Computed values

optPBE-vdW run on Y8O3N [C222] finished: N(E) within ~0.4 eV of EF = 0.697 states/eV per atom
DFT-r2SCAN run on BaSr2Cu [R3m], Hf at the Sr position (site 1 of 2), site fraction 1/14 finished: N(E) within ~0.4 eV of EF = 1.060 states/eV per atom
GFN1-xTB (tight binding) run on Si2CGe [Pm], neutral Si vacancy (site 3 of 8), 32-atom cell finished: N(E) within ~0.4 eV of EF = 0.190 states/eV per atom
DFT-r2SCAN run on L12 AuCu3 [Pm-3m], Zr at the Au position, site fraction 1/8 finished: N(E) within ~0.4 eV of EF = 0.335 states/eV per atom
DFT-r2SCAN run on Ba2Mg4Sn3Sb [P-4m2], Bi substituting for Sb, 1 in 4 (remark: doubtful) finished: N(E) within ~0.4 eV of EF = 0.217 states/eV per atom
AM05 run on Au6Cu [P4/mmm], neutral Au vacancy (10-fold site), 28-atom cell finished: N(E) within ~0.4 eV of EF = 0.286 states/eV per atom
TM run on ditungsten boride [I4/mcm], N at the B position, site fraction 1/8 finished: N(E) within ~0.4 eV of EF = 0.531 states/eV per atom
DFT (LDA) run on MgSc3Au2 [P4/mmm], neutral Sc vacancy (13-fold site), periodic cell with 54 atoms finished: N(E) within ~0.4 eV of EF = 0.951 states/eV per atom
DFT-r2SCAN run on ordered Mg0.6Zn0.4 [C2/m] finished: N(E) within ~0.4 eV of EF = 0.279 states/eV per atom
r2SCAN+rVV10 run on Nb2WSe2Te4 [P3m1], neutral Nb vacancy (site 2 of 2), periodic cell with 36 atoms finished: N(E) within ~0.4 eV of EF = 0.451 states/eV per atom
DFT-r2SCAN run on VCrFeGa [F-43m], In substituting for Ga, 1 in 8 (remark: doubtful) finished: N(E) within ~0.4 eV of EF = 0.727 states/eV per atom, spin polarization around the Fermi energy = 2.05 %, net μ_spin per cell = 27.3 μB, largest local magnetic moment (spin contribution) = 2.758 μB
DFT-r2SCAN run on MoNiB2 [P2_1/m], neutral C interstitial defect, periodic cell with 32 atoms finished: N(E) within ~0.4 eV of EF = 0.314 states/eV per atom
rMS-RPBEl run on Ba3Rh2O7 [I4/mmm] finished: N(E) within ~0.4 eV of EF = 0.603 states/eV per atom, spin polarization around the Fermi energy = -32.50 %, largest local magnetic moment (spin contribution) = 0.460 μB
DFT-r2SCAN run on γ-Ti3O5 [C2/c], Cd substituting for Ti (site 1 of 2), 1 in 12 finished: N(E) within ~0.4 eV of EF = 0.608 states/eV per atom
optB86b-vdW run on YAu2Al4Si [P4/nmm] finished: N(E) within ~0.4 eV of EF = 0.233 states/eV per atom
r2SCAN+SOC run on Pt5PdZn2 [Pbam], neutral Zn-on-Pt antisite (site 3 of 3), periodic cell with 32 atoms finished: N(E) within ~0.4 eV of EF = 0.720 states/eV per atom
GAM run on TaRu2RhAl2 [P4mm] finished: N(E) within ~0.4 eV of EF = 0.595 states/eV per atom
WC run on NbW3Rh4Ni8 [I4/mmm] finished: N(E) within ~0.4 eV of EF = 1.001 states/eV per atom
optB86b-vdW run on Ti3RhZn2 [P4mm] finished: N(E) within ~0.4 eV of EF = 0.799 states/eV per atom
r2SCAN+D3(BJ)-ATM run on Y3AuAl3Ge2 [P31m], Lu at the Y position, site fraction 1/9 finished: N(E) within ~0.4 eV of EF = 0.408 states/eV per atom
r2SCAN+SOC run on NbPt2 [Immm], Pb at the Pt position, site fraction 1/18 finished: N(E) within ~0.4 eV of EF = 0.509 states/eV per atom
MS-B86bl run on W4CoCuAl10 [Pmmm] finished: N(E) within ~0.4 eV of EF = 0.274 states/eV per atom, spin polarization around the Fermi energy = -33.79 %, largest local magnetic moment (spin contribution) = 1.719 μB
DFT-PBEsol run on ditantalum nitride [P-31m], P at the N position (site 2 of 2), site fraction 1/9 finished: N(E) within ~0.4 eV of EF = 0.394 states/eV per atom
DFT-PBEsol run on V6MoFe [P4/mmm] finished: N(E) within ~0.4 eV of EF = 1.034 states/eV per atom